First-principles data

compound; space group; theory; color coordinate L*; CIE a*; colour coordinate b*; CIELAB chroma C*
Ba-Pt-Sn-Bi compound BaPt₂SnBi; P2₁/m, no. 11; r2SCAN+rVV10; 75; 4; 11; 12
Zn-In compound Zn₁₂In; I4/mmm, no. 139; DFT-r2SCAN; 95; 0.00; 1; 1
La-Ag-Zn compound LaAg₇Zn₅; Imm2, no. 44; DFT-r2SCAN; 88; 0.00; 7; 7
CaLaB₁₂ (calcium lanthanum boride); P4/mmm, no. 123; DFT-r2SCAN; 57; -9; -6; 11
Sc-Bi compound Sc₂Bi; I4/mmm, no. 139; DFT-r2SCAN; 67; 1; -6; 6
Ba2CuAgAu6; C2/m; DFT-r2SCAN; 78; 1; 7; 7
Y-Nb-Pd compound Y₂NbPd₉; P4/mmm, no. 123; DFT-r2SCAN; 79; 5; 1; 5
Co-Pt compound CoPt; I4₁/amd, no. 141; DFT-r2SCAN; 85; 1; 3; 3